{"compound": "wurtzite GaN with 4.17% Sr and 4.17% Ti on the cation sublattice", "system": "0 GPa, Ga44Sr2Ti2N48 quasirandom supercell, single configuration, one polar domain", "method": "r2SCAN+rVV10", "remark": "this method missed its lab check", "piezoelectric strain coefficient d33 [pm/V]": 3.4, "piezoelectric strain coefficient d31 [pm/V]": -1.6, "piezoelectric strain coefficient d15 [pm/V]": -3.6, "d33,f (clamped film, along c) [pm/V]": 2.40}
{"compound": "wurtzite AlN with Nd on 16.7% of the cation sites", "system": "stress-free, one quasi-random Al40Nd8N48 cell, single domain", "method": "DFT (r2SCAN)", "remark": "the same calculation in r2SCAN+rVV10 missed its lab check", "piezoelectric strain coefficient d33 [pm/V]": 6.1, "piezoelectric strain coefficient d31 [pm/V]": -2.9, "piezoelectric strain coefficient d15 [pm/V]": -5.3, "d33,f (clamped film, along c) [pm/V]": 4.10}
{"compound": "Y-doped polar orthorhombic Hf0.5Zr0.5O2 (Pca2₁) with Y on 6.25% of cation sites and charge-compensating vacancies on 1.56% of O sites", "system": "fully relaxed, one Hf15Zr15Y2O63 special quasirandom structure (SQS), single-domain, x_1 along the long axis and x_3 along P, with P referenced to fluorite", "method": "DFT (r2SCAN)", "remark": "not checked against measurements", "piezoelectric strain coefficient d33 [pm/V]": -1.7, "piezoelectric strain coefficient d31 [pm/V]": -2.8, "piezoelectric strain coefficient d32 [pm/V]": -2.5, "piezoelectric strain coefficient d15 [pm/V]": -3.1, "piezoelectric strain coefficient d24 [pm/V]": 7.6, "d33,f (clamped film, along c) [pm/V]": -3.29}
{"compound": "wurtzite GaN with 2.08% B on the cation sublattice", "system": "0 GPa, Ga47BN48 quasirandom supercell, single configuration, one polar domain", "method": "hybrid DFT (HSE06)", "remark": "the same calculation in r2SCAN+rVV10 missed its lab check", "piezoelectric strain coefficient d33 [pm/V]": 2.5, "piezoelectric strain coefficient d31 [pm/V]": -1.3, "piezoelectric strain coefficient d15 [pm/V]": -2.8, "d33,f (clamped film, along c) [pm/V]": 1.85}
{"compound": "polar o-ZrO2 co-doped on the cation sublattice with Ga (6.25%) and Ta (6.25%)", "system": "fully relaxed, one Zr28Ga2Ta2O64 special quasirandom structure (SQS), single-domain, x_1 along the long axis and x_3 along P, with P referenced to fluorite", "method": "DFT (r2SCAN)", "remark": "not checked against measurements", "piezoelectric strain coefficient d33 [pm/V]": -2.1, "piezoelectric strain coefficient d31 [pm/V]": -8.4, "piezoelectric strain coefficient d32 [pm/V]": -3.2, "piezoelectric strain coefficient d15 [pm/V]": -7.0, "piezoelectric strain coefficient d24 [pm/V]": 11.6, "d33,f (clamped film, along c) [pm/V]": -4.86}
{"compound": "wurtzite Al0.75Sc0.25N with 2.08% Lu on the cation sublattice", "system": "0 GPa, Al35Sc12LuN48 quasirandom supercell, single configuration, one polar domain", "method": "DFT (r2SCAN)", "remark": "the same calculation in r2SCAN+rVV10 missed its lab check", "piezoelectric strain coefficient d33 [pm/V]": 14.2, "piezoelectric strain coefficient d31 [pm/V]": -5.3, "piezoelectric strain coefficient d15 [pm/V]": -2.6, "d33,f (clamped film, along c) [pm/V]": 8.75}
{"compound": "polar orthorhombic (Pca21) Hf0.5Zr0.5O2 with Cr on 6.25% of the cation sites and compensating vacancies on 1.56% of the O sites", "system": "stress-free, one quasi-random Hf15Zr15Cr2O63 cell, single domain, axis 1 the long one and 3 along the polarization as counted from fluorite", "method": "DFT (LDA)", "remark": "not checked against measurements", "piezoelectric strain coefficient d33 [pm/V]": -3.6, "piezoelectric strain coefficient d31 [pm/V]": -0.4, "piezoelectric strain coefficient d32 [pm/V]": -1.9, "piezoelectric strain coefficient d15 [pm/V]": -1.1, "piezoelectric strain coefficient d24 [pm/V]": 7.9, "d33,f (clamped film, along c) [pm/V]": -4.46}
{"compound": "wurtzite Al0.75Sc0.25N with Ca on 2.08% of the cation sites and Si on 2.08% of the cation sites", "system": "stress-free, one quasi-random Al34Sc12SiCaN48 cell, single domain", "method": "DFT (r2SCAN)", "remark": "the same calculation in r2SCAN+rVV10 missed its lab check", "piezoelectric strain coefficient d33 [pm/V]": 13.1, "piezoelectric strain coefficient d31 [pm/V]": -5.0, "piezoelectric strain coefficient d15 [pm/V]": -2.9, "d33,f (clamped film, along c) [pm/V]": 8.22}
{"compound": "wurtzite AlN with 4.17% Mg and 4.17% Ti on the cation sublattice", "system": "0 GPa, Al44Mg2Ti2N48 quasirandom supercell, single configuration, one polar domain", "method": "DFT (r2SCAN)", "remark": "the same calculation in r2SCAN+rVV10 missed its lab check", "piezoelectric strain coefficient d33 [pm/V]": 5.9, "piezoelectric strain coefficient d31 [pm/V]": -2.3, "piezoelectric strain coefficient d15 [pm/V]": -2.4, "d33,f (clamped film, along c) [pm/V]": 4.44}
{"compound": "charge-compensated Gd/Ti co-doped polar orthorhombic ZrO2 (Pca2_1) with Gd on 6.25% and Ti on 3.12% of cation sites and vacancies on 1.56% of O sites", "system": "fully relaxed, one Zr29Gd2TiO63 special quasirandom structure (SQS), single-domain, x_1 along the long axis and x_3 along P, with P referenced to fluorite", "method": "hybrid DFT (HSE06)", "remark": "not checked against measurements; uncertain, as one strain is very soft", "piezoelectric strain coefficient d33 [pm/V]": -3.0, "piezoelectric strain coefficient d31 [pm/V]": -10.5, "piezoelectric strain coefficient d32 [pm/V]": -4.0, "piezoelectric strain coefficient d15 [pm/V]": -6.4, "piezoelectric strain coefficient d24 [pm/V]": 8.2}
{"compound": "polar o-ZrO2 co-doped on the cation sublattice with Y (12.5%) and Ta (12.5%)", "system": "fully relaxed, one Zr24Y4Ta4O64 special quasirandom structure (SQS), single-domain, x_1 along the long axis and x_3 along P, with P referenced to fluorite", "method": "DFT (r2SCAN)", "remark": "not checked against measurements", "piezoelectric strain coefficient d33 [pm/V]": -2.7, "piezoelectric strain coefficient d31 [pm/V]": -7.1, "piezoelectric strain coefficient d32 [pm/V]": -2.6, "piezoelectric strain coefficient d15 [pm/V]": -5.3, "piezoelectric strain coefficient d24 [pm/V]": 9.2, "d33,f (clamped film, along c) [pm/V]": -5.17}
{"compound": "polar orthorhombic (Pca21) ZrO2 with Mg on 3.12% of the cation sites and Mo on 3.12% of the cation sites", "system": "stress-free, one quasi-random Zr30MgMoO64 cell, single domain, axis 1 the long one and 3 along the polarization as counted from fluorite", "method": "hybrid DFT (HSE06)", "remark": "not checked against measurements", "piezoelectric strain coefficient d33 [pm/V]": -2.4, "piezoelectric strain coefficient d31 [pm/V]": -10.0, "piezoelectric strain coefficient d32 [pm/V]": -2.4, "piezoelectric strain coefficient d15 [pm/V]": -8.2, "piezoelectric strain coefficient d24 [pm/V]": 6.5, "d33,f (clamped film, along c) [pm/V]": -4.84}
{"compound": "Cd-doped polar orthorhombic HfO2 (Pca2₁) with Cd on 6.25% of cation sites and charge-compensating vacancies on 3.12% of O sites", "system": "fully relaxed, one Hf30Cd2O62 special quasirandom structure (SQS), single-domain, x_1 along the long axis and x_3 along P, with P referenced to fluorite", "method": "DFT (LDA)", "remark": "not checked against measurements", "piezoelectric strain coefficient d33 [pm/V]": -2.1, "piezoelectric strain coefficient d31 [pm/V]": -0.6, "piezoelectric strain coefficient d32 [pm/V]": -2.4, "piezoelectric strain coefficient d15 [pm/V]": -0.6, "piezoelectric strain coefficient d24 [pm/V]": 6.9, "d33,f (clamped film, along c) [pm/V]": -3.20}
{"compound": "Mg/O co-substituted wurtzite AlN (4.17% of cation sites Mg, 4.17% of anion sites O)", "system": "0 GPa, Al46Mg2N46O2 quasirandom supercell, single configuration, one polar domain", "method": "hybrid DFT (HSE06)", "remark": "the same calculation in r2SCAN+rVV10 missed its lab check", "piezoelectric strain coefficient d33 [pm/V]": 5.8, "piezoelectric strain coefficient d31 [pm/V]": -2.3, "piezoelectric strain coefficient d15 [pm/V]": -2.7, "d33,f (clamped film, along c) [pm/V]": 4.35}
{"compound": "polar o-Hf0.5Zr0.5O2 co-doped on the cation sublattice with Gd (12.5%) and Ta (12.5%)", "system": "fully relaxed, one Hf12Zr12Gd4Ta4O64 special quasirandom structure (SQS), single-domain, x_1 along the long axis and x_3 along P, with P referenced to fluorite", "method": "DFT (PBEsol)", "remark": "not checked against measurements", "piezoelectric strain coefficient d33 [pm/V]": -3.0, "piezoelectric strain coefficient d31 [pm/V]": -3.8, "piezoelectric strain coefficient d32 [pm/V]": -2.1, "piezoelectric strain coefficient d15 [pm/V]": -3.5, "piezoelectric strain coefficient d24 [pm/V]": 9.8, "d33,f (clamped film, along c) [pm/V]": -4.90}
{"compound": "charge-compensated wurtzite Al0.75Sc0.25N with 4.17% of the cation sites and 4.17% of the N sites vacant", "system": "0 GPa, Al34Sc12N46 quasirandom supercell, single configuration, one polar domain", "method": "r2SCAN+rVV10", "piezoelectric strain coefficient d33 [pm/V]": 26.2, "piezoelectric strain coefficient d31 [pm/V]": -8.0, "piezoelectric strain coefficient d15 [pm/V]": -1.8, "d33,f (clamped film, along c) [pm/V]": 16.10}
{"compound": "wurtzite Al0.75Sc0.25N doped with Zr (12.5% of cation sites), charge-compensated by cation vacancies (4.17% of cation sites)", "system": "0 GPa, Al28Sc12Zr6N48 quasirandom supercell, single configuration, one polar domain", "method": "hybrid DFT (HSE06)", "remark": "the same calculation in r2SCAN+rVV10 missed its lab check", "piezoelectric strain coefficient d33 [pm/V]": 26.9, "piezoelectric strain coefficient d31 [pm/V]": -8.9, "piezoelectric strain coefficient d15 [pm/V]": -1.5, "d33,f (clamped film, along c) [pm/V]": 15.48}
{"compound": "wurtzite GaN with 16.7% Gd on the cation sublattice", "system": "0 GPa, Ga40Gd8N48 quasirandom supercell, single configuration, one polar domain", "method": "DFT (PBEsol)", "remark": "the same calculation in r2SCAN+rVV10 missed its lab check", "piezoelectric strain coefficient d33 [pm/V]": 7.1, "piezoelectric strain coefficient d31 [pm/V]": -3.3, "piezoelectric strain coefficient d15 [pm/V]": -4.7, "d33,f (clamped film, along c) [pm/V]": 4.43}
{"compound": "wurtzite GaN with 2.08% Li and 4.17% Hf on the cation sublattice", "system": "0 GPa, Ga45Hf2LiN48 quasirandom supercell, single configuration, one polar domain", "method": "DFT (LDA)", "remark": "the same calculation in r2SCAN+rVV10 missed its lab check", "piezoelectric strain coefficient d33 [pm/V]": 3.6, "piezoelectric strain coefficient d31 [pm/V]": -1.8, "piezoelectric strain coefficient d15 [pm/V]": -3.5, "d33,f (clamped film, along c) [pm/V]": 2.59}
{"compound": "Zn-doped wurtzite AlN with 18.8% cation substitution and compensating N vacancies on 6.25% of N sites", "system": "0 GPa, Al39Zn9N45 quasirandom supercell, single configuration, one polar domain", "method": "DFT (LDA)", "remark": "the same calculation in r2SCAN+rVV10 missed its lab check", "piezoelectric strain coefficient d33 [pm/V]": 7.0, "piezoelectric strain coefficient d31 [pm/V]": -2.9, "piezoelectric strain coefficient d15 [pm/V]": -3.7, "d33,f (clamped film, along c) [pm/V]": 5.00}
{"compound": "Sb-doped polar orthorhombic ZrO2 (Pca2₁) with Sb on 12.5% of cation sites and charge-compensating vacancies on 3.12% of O sites", "system": "fully relaxed, one Zr28Sb4O62 special quasirandom structure (SQS), single-domain, x_1 along the long axis and x_3 along P, with P referenced to fluorite", "method": "hybrid DFT (HSE06)", "remark": "not checked against measurements; uncertain, as one strain is very soft; functionals disagree widely", "piezoelectric strain coefficient d33 [pm/V]": -12.9}
{"compound": "wurtzite AlN with Ca on 6.25% of the cation sites and compensating vacancies on 2.08% of the N sites", "system": "stress-free, one quasi-random Al45Ca3N47 cell, single domain", "method": "hybrid DFT (HSE06)", "remark": "the same calculation in r2SCAN+rVV10 missed its lab check", "piezoelectric strain coefficient d33 [pm/V]": 9.5, "piezoelectric strain coefficient d31 [pm/V]": -2.5, "piezoelectric strain coefficient d15 [pm/V]": -3.2, "d33,f (clamped film, along c) [pm/V]": 8.00}
{"compound": "wurtzite AlN with 12.5% Ga and 12.5% Y on the cation sublattice", "system": "0 GPa, Al36Ga6Y6N48 quasirandom supercell, single configuration, one polar domain", "method": "DFT (r2SCAN)", "remark": "the same calculation in r2SCAN+rVV10 missed its lab check", "piezoelectric strain coefficient d33 [pm/V]": 7.8, "piezoelectric strain coefficient d31 [pm/V]": -3.3, "piezoelectric strain coefficient d15 [pm/V]": -3.9, "d33,f (clamped film, along c) [pm/V]": 5.24}
{"compound": "orthorhombic Pca2_1 ZrO2:Y (6.25% of cation sites) with compensating vacancies on 1.56% and additional uncompensated vacancies on 1.56% of the O sites", "system": "fully relaxed, one Zr30Y2O62 special quasirandom structure (SQS), single-domain, x_1 along the long axis and x_3 along P, with P referenced to fluorite", "method": "DFT (LDA)", "remark": "not checked against measurements", "piezoelectric strain coefficient d33 [pm/V]": -4.5, "piezoelectric strain coefficient d31 [pm/V]": 2.7, "piezoelectric strain coefficient d32 [pm/V]": -3.2, "piezoelectric strain coefficient d15 [pm/V]": 0.4, "piezoelectric strain coefficient d24 [pm/V]": 11.0, "d33,f (clamped film, along c) [pm/V]": -4.70}